crystal & symmetry & case & theory & result & measured \\
\hline
(010)-oriented brookite titanium dioxide surface & - & slab thickness = 13.8 Å & GGA-PBEsol & ionization potential 7.79 eV & TiO2 (anatase, I41/amd): ionisation energy 7.3 eV (valence band maximum relative to vacuum) \\
NaLiTa$_{2}$O$_{6}$ & R3, no. 146 & - & r²SCAN & volume 12.0 Å³ per atom & - \\
(110)-oriented HfGeTe$_{4}$ surface & Cmc2$_{1}$, no. 36 & slab thickness = 11.5 Å & GGA-PBE & mean distance to the nearest neighbour 2.742 Å; distance between the film's outermost nuclei 11.55 Å; shortest distance between two atoms 2.583 Å & - \\
alpha-SnS & Pnma & (010) surface, 4.0 Å film & optB86b-vdW & electron affinity 3.99 eV & SnS (Pnma): electron affinity 3.65 eV (single crystal, 300 K, XPS and IPES) \\